DFT results

Co2Nb2Pt in P4/mbm, #127 was studied in r2SCAN, where its maximum spin moment within an atomic sphere equals 0.69 μ_B, its mean spin splitting ⟨ΔE_s⟩ of the filled bands (topmost 1 eV) equals 0.062 eV, its average spin splitting within 1 eV above the conduction band minimum equals 0.064 eV and its maximum current spin polarization equals 38 %.
Within r2SCAN+U+rVV10, I2NiTe in P21/m, #11 is found to have a maximum spin moment within an atomic sphere of 1.34 μ_B.
NpS6Tl3Y2 in C2/m, #12 was studied in r2SCAN+rVV10, where its maximum spin moment within an atomic sphere equals 3.59 μ_B.
Within r2SCAN+U, Zn2Cr5(PO4)6 in P-1 is found to have a maximum spin moment within an atomic sphere of 3.12 μ_B.
Within r2SCAN, HfVAl in Imma is found to have a maximum spin moment within an atomic sphere of 1.72 μ_B and an E(best non-AM order) − E(best AM order) of -70 meV per magnetic atom.
Within r2SCAN, Mn2Fe in I4/mmm is found to have a maximum spin moment within an atomic sphere of 3.62 μ_B.
Within r2SCAN, CuNiS2 in P-4m2, #115 is found to have a maximum spin moment within an atomic sphere of 0.95 μ_B.
MnPd6Pt5 in Cmmm, #65 was studied in r2SCAN, where its maximum spin moment within an atomic sphere equals 4.13 μ_B.
Within r2SCAN, CeNiNpS4 in P21/m, #11 is found to have a maximum spin moment within an atomic sphere of 3.48 μ_B.
Within r2SCAN+U, CoO5SrTe in C2/c, #15 is found to have a maximum spin moment within an atomic sphere of 2.49 μ_B.
Within r2SCAN, pentatitanium trisilicide (Ti5Si3) in I4/mcm, #140 is found to have a maximum spin moment within an atomic sphere of 0.43 μ_B and an E(best non-AM order) − E(best AM order) of -13 meV per magnetic atom.
In2Ti5W in I4/mmm, #139 was studied in r2SCAN, where its maximum spin moment within an atomic sphere equals 1.08 μ_B.
Within r2SCAN, Hf5Fe4Zn in P4/mmm is found to have a maximum spin moment within an atomic sphere of 1.29 μ_B.
Within r2SCAN, Li5S5U in C2/m, #12 is found to have a maximum spin moment within an atomic sphere of 1.17 μ_B.
B3CrNi in Cmcm, #63 was studied in r2SCAN, where its maximum spin moment within an atomic sphere equals 1.75 μ_B.
AuCV3 in Pm-3m, #221 was studied in r2SCAN, where its maximum spin moment within an atomic sphere equals 0.98 μ_B.
Within r2SCAN, NiAs-type manganese(II) selenide in P63/mmc, #194 is found to have a maximum spin moment within an atomic sphere of 4.33 μ_B, a mean spin splitting ⟨ΔE_s⟩ of the filled bands (topmost 1 eV) of 0.218 eV, an average spin splitting within 1 eV above the conduction band minimum of 0.035 eV and an E(best non-AM order) − E(best AM order) of 51 meV per magnetic atom.
Within r2SCAN, Cr2NRu2 in R-3m, #166 is found to have a maximum spin moment within an atomic sphere of 1.51 μ_B.
As4CrRh3 in Pm, #6 was studied in r2SCAN, where its maximum spin moment within an atomic sphere equals 2.52 μ_B.
Within r2SCAN, monoclinic gadolinium(III) oxide in C2/m, #12 is found to have a maximum spin moment within an atomic sphere of 6.85 μ_B.
MoOCl3 in P21/c was studied in r2SCAN+U+rVV10, where its maximum spin moment within an atomic sphere equals 0.40 μ_B and its E(best non-AM order) − E(best AM order) equals -3.0 meV per magnetic atom.
La2SbZn in Amm2, #38 was studied in r2SCAN+rVV10, where its maximum spin moment within an atomic sphere equals 0.21 μ_B.
LaO6Rh2 in P-31m, #162 was studied in r2SCAN, where its maximum spin moment within an atomic sphere equals 0.68 μ_B.
Within r2SCAN, Sc3Te in Pnma, #62 is found to have a maximum spin moment within an atomic sphere of 0.22 μ_B, a mean spin splitting ⟨ΔE_s⟩ of the filled bands (topmost 1 eV) of 0.028 eV, an average spin splitting within 1 eV above the conduction band minimum of 0.026 eV and an E(best non-AM order) − E(best AM order) of 7.4 meV per magnetic atom.
Ca2FeVO6 in P21/c was studied in r2SCAN+U, where its maximum spin moment within an atomic sphere equals 3.95 μ_B and its E(best non-AM order) − E(best AM order) equals -21 meV per magnetic atom.
Within r2SCAN, AuTi6Zn5 in Cmmm, #65 is found to have a maximum spin moment within an atomic sphere of 0.75 μ_B.
Within r2SCAN+U, MnO6TaZr in P42nm, #102 is found to have a maximum spin moment within an atomic sphere of 3.40 μ_B and an E(best non-AM order) − E(best AM order) of -10 meV per magnetic atom.
CoInRuTa in F-43m, #216 was studied in r2SCAN, where its maximum spin moment within an atomic sphere equals 1.49 μ_B.
Within r2SCAN, Al8Cr3 in C2/m, #12 is found to have a maximum spin moment within an atomic sphere of 2.89 μ_B.
NbMnIr6 in P-6m2 was studied in r2SCAN, where its maximum spin moment within an atomic sphere equals 3.52 μ_B.
Ag4Cu3F10 in Immm, #71 was studied in r2SCAN+U, where its maximum spin moment within an atomic sphere equals 0.80 μ_B.
Ac2FeO6Rh in P21/c, #14 was studied in r2SCAN+U, where its maximum spin moment within an atomic sphere equals 3.91 μ_B and its E(best non-AM order) − E(best AM order) equals -29 meV per magnetic atom.